Calculated properties

amorphous In-Ga-Zn oxide (In:Ga:Zn = 2:1:3), Zn atom (bonded to 3 O; 3.68 Å from the defect) at an O vacancy holding one H (charge -1; as H on metal; the missing O was bonded to 3 In and 1 Zn; nearest metals In at 2.0 Å, In at 2.1 Å, Zn at 2.4 Å, Zn at 3.2 Å and Zn at 3.2 Å) by r2SCAN meta-GGA (remark: such values missed their lab check; a learned potential made the glass; it may ionize in a larger cell; metals trap two of the electrons, and in HSE06 such forms are almost never as stable as charge +1; includes a lasting rearrangement of the glass) -> ⁶⁷Zn quadrupole coupling constant (C_Q) -17.6 MHz, quadrupolar asymmetry parameter ηQ 0.76
Mo at the Σ9 (114)[1-10] symmetric tilt grain boundary in fcc Ir, substituting for Ir, 0.8 solute atoms per nm² by PBEsol + Landauer transport (remark: the same calculation in r2SCAN missed its lab check on pure metals' clean boundaries; a lower structure may exist; may not be converged) -> ΔγGB (specific resistance change from the clean GB) 0.041 fΩ m², areal resistance 0.584 fΩ m², average probability of electron reflection 54.6 %, Landauer conductance per unit cross-sectional area 0.9356 ×10¹⁵ S/m²
short-circuited Au/PbZr0.5Ti0.5O3/Au heterostructure (tetragonal P4mm film, all layers (001)-oriented), 17 cation planes thick, ending in (Zr,Ti)O2, ordered alloy, fcc Au strained to fit the film, abrupt single-domain model, at the interface that the polarization points away from by r²SCAN+rVV10 (remark: not checked against measurements) -> O(film)–Au(electrode) contacts per unit interface area 12.6 per nm², length of the shortest contact between oxygen in the film and gold in the electrode 2.24 Å, mean interfacial bond length between film O and electrode Au 2.24 Å, Zr(film)–Au(electrode) contacts per unit interface area 12.6 per nm², length of the shortest contact between zirconium in the film and gold in the electrode 3.19 Å, mean interfacial bond length between film Zr and electrode Au 3.19 Å
P diffusion in the fcc Rh matrix, away from grain boundaries by DFT (PBEsol) (remark: the same calculation in r2SCAN missed its lab check) -> Em(P_Rh–V_Rh) 0.79 eV, migration barrier of the P interstitial or interstitialcy 2.21 eV
(110) surface of molybdenum, initially bare, with 4.8 sulfur atoms added per square nanometer, recoil ejection of MoS from the surface, MoS with its shared ligands kicked outward normal to the surface, its Mo bonded to 10 surface Mo and 1 surface S atoms, its S atoms making 2 bonds to surface Mo, Mo 1.74 Å under the uppermost atom, 0.84 nm², 0 K, one run at 11.47 eV recoil by r²SCAN molecular dynamics -> increase in potential energy at t = 131.94 fs 8.86 eV, increase in potential energy at t = 166.96 fs 9.36 eV, increase in potential energy at t = 208.21 fs 9.10 eV
shorted FeCAP made of (001)-oriented Pca21 Hf0.5Zr0.5O2 and (111)-oriented, titanium-terminated TiN electrodes, 8 cation planes thick, ordered alloy, rock-salt TiN strained to fit the film, single domain, polarization counted from cubic fluorite, with Si in place of all the outermost cations at its top interface by r²SCAN+rVV10 (remark: not checked against measurements; an interface reacted; such voltages were far off in lab checks, mostly with the wrong sign) -> built-in voltage Vbi (top minus bottom electron barrier, D = 0) 0.46 V
zircon-type hafnium orthosilicate, Si vacancy neighboring a Ti atom occupying a Hf lattice site (V(Si)–Ti(Hf)), charge -1, spin 1/2, about C2v symmetry, nucleus: Si with 4 O at 1.62 to 1.64 Å, 4.28 Å from the atom with the most spin, mean of 2 alike by HSE06 hybrid DFT (remark: the isotropic part lacks core polarization) -> eigenvalue of A(²⁹Si) closest to zero 0.37 MHz, intermediate-magnitude principal value of the ²⁹Si hyperfine tensor 0.74 MHz, largest-magnitude principal value of the ²⁹Si hyperfine tensor 0.78 MHz
the gas-phase dissociative ionization e⁻ + Cu(nacnac)(OH2) → Cu(OH2)⁺ + nacnac + 2 e⁻, nacnac: N,N'-dimethyl-2,4-pentanediiminato by B2GP-PLYP-D3(BJ)//ωB97X-D3(BJ) (remark: not checked against measurements; spin-contaminated) -> thermochemical reaction threshold ΔE(0 K) 10.16 eV
periclase (magnesia), Pd atom occupying a Mg lattice site (Pd(Mg)), net magnetization 1 μB (q = +1), 2 μB (q = 0) by DD-r²SCAN (remark: such values missed their lab check) -> emission FWHM at 0 K for electron capture in charge state +1 0.87 eV
Ga7AlAs8 (F-43m), Sr on Ga's site, an ordered alloy, on the 24g site with 4 As neighbours at a mean 2.46 Å by r²SCAN with HSE06 band edges (remark: this method missed its lab check) -> q_max (stable charge states) 0.00 e, lowest stable charge state -1 e
β-Si3N4(0001) terminated by 6.0 NH2 and 6.0 NH per nm², dosed with 2.7 HCl per nm², one impact of a neutral 25 eV Ar atom, incident along the normal, on a line that passes 1.67 Å from Cl 1.9 Å above the top and 1.51 Å from H 0.5 Å above the top, slab at 0 K, depths below the host's highest atom, negative above it by r²SCAN molecular dynamics (remark: one trajectory, not a mean) -> instantaneous projectile kinetic energy (t = 201.1 fs) 5.75 eV
low quartz (silicon dioxide), K at an interstitial site neighboring a B atom occupying a Si lattice site (K(i)–B(Si)), most stable configuration of each charge state by HSEsol (remark: the supercell may bias an open shell's anisotropy; not checked against measurements) -> rate of change of the formation energy with equibiaxial tensile strain in (001), charge +1, Fermi level at the top of the valence band -128 meV/%, strain derivative of the defect formation energy for uniaxial stress along [100] (tensile strain positive), charge state +1, EF at the VBM, minimum over defect orientations -106 meV/%, max. dE_f/dε over orientations (uniaxial stress ∥ [100], tensile ε > 0, q = +1, EF = E_VBM) 12 meV/%